Within one-shot HSE06 on r2SCAN+rVV10 orbitals and geometries, a substrate-free Hf0.5Zr0.5O2 film 8 cation layers thick, cut parallel to the (-101) plane of the monoclinic P21/c crystal (interleaved Hf and Zr planes, top and bottom surfaces each with 3 NH3 adsorbed per 35 Å² cell) (remark: this method missed its lab check; some molecules are loosely bound and turn easily; sensitive to the arrangement of H; the k-mesh can miss a band edge) is found to have an ionization energy (IE) from the bulk VBM to the mean vacuum level of the two faces of 5.60 eV.
a substrate-free HfO2 film 5 cation layers thick, cut parallel to the (-111) plane of the monoclinic P21/c crystal (44 Å² surface cell, 5 H2O added to each of the top and bottom faces) was studied in r2SCAN+rVV10 (remark: the same calculation in HSE06 missed its lab check; some molecules are loosely bound and turn easily; sensitive to the arrangement of H; the k-mesh can miss a band edge), where its ionization energy (IE) from the bulk VBM to the mean vacuum level of the two faces equals 6.55 eV.
Within one-shot HSE06 on r2SCAN+rVV10 orbitals and geometries, a substrate-free ZrO2 film 8 cation layers thick, cut parallel to the (-101) plane of the monoclinic P21/c crystal (clean slab with optimized in-plane lattice vectors, areas as cleaved) (remark: not checked against measurements; the k-mesh can miss a band edge) is found to have an ionization energy averaged over both surfaces of 7.63 eV, an electron affinity E_vac − E_C (avg. of both sides) of 2.04 eV and a calculated energy gap (counting any surface states) of 5.60 eV.
a substrate-free ultrathin film of anatase-type TiO2 (parent space group I41/amd, (100) orientation, 8 cation layers) (clean surface) was studied in r2SCAN+rVV10 (remark: the same calculation in HSE06 missed its lab check; the k-mesh can miss a band edge), where its ionization energy (IE) from the bulk VBM to the mean vacuum level of the two faces equals 7.41 eV.
Within r2SCAN+rVV10, a free-standing (100) film of 6 cation layers cut from rutile (P42/mnm) SnO2 (at -2% biaxial strain, bare) (remark: not checked against measurements; the k-mesh can miss a band edge) is found to have an ionization energy averaged over both surfaces of 8.53 eV, an electron affinity E_vac − E_C (avg. of both sides) of 6.23 eV and a calculated energy gap (counting any surface states) of 2.30 eV.